orthorhombic chromium monoboride (111) surface, outermost layer B, subsurface Cr / r2SCAN / isotropic surface stress f (tensile positive): 2.9 N/m
Mn3Pd5 [Cmmm], (110) surface, ending in half a plane of MnPd over Pd / r2SCAN / isotropic surface stress f (tensile positive): 1.2 N/m
TaV2C [Cmcm], (100) surface, ending in TaV2C over TaV2C / r2SCAN / isotropic surface stress f (tensile positive): 4.5 N/m
RhSn2 [Cmce], (311) surface, ending in Sn over 2 Sn / r2SCAN / isotropic surface stress f (tensile positive): 1.3 N/m
Ti2MoC3 [Pnma], (010) surface, ending in Ti2MoC3 over Ti2MoC3 / r2SCAN / isotropic surface stress f (tensile positive): 4.4 N/m
La₅OSi₃ (101) surface [#140], outermost layer a half layer of La, subsurface La and Si / r2SCAN / isotropic surface stress f (tensile positive): 0.4 N/m
CaNi2Si [P63/mmc], (0001) surface, ending in half a plane of Ca over Ni / r2SCAN / isotropic surface stress f (tensile positive): -0.1 N/m
Ag₅Cu (100) surface [#123], outermost layer a half layer of CuAg₂, subsurface 3 Ag / r2SCAN / isotropic surface stress f (tensile positive): 1.1 N/m